Computed values

gaseous MoCpMe(CO)3, name: tricarbonyl(cyclopentadienyl)(methyl)molybdenum
functional: G0W0@ωB97X-D3(BJ)//ωB97X-D3(BJ)
remark: not checked against measurements
electron binding energy of occupied level 13, numbered downward from the highest with degenerate levels taken together: 18.1 eV
electron binding energy of occupied level 14, numbered downward from the highest with degenerate levels taken together: 18.2 eV
electron binding energy of occupied level 15, numbered downward from the highest with degenerate levels taken together: 18.3 eV
electron binding energy of occupied level 16, numbered downward from the highest with degenerate levels taken together: 18.6 eV
electron binding energy of occupied level 17, numbered downward from the highest with degenerate levels taken together: 18.6 eV
electron binding energy of occupied level 18, numbered downward from the highest with degenerate levels taken together: 21.4 eV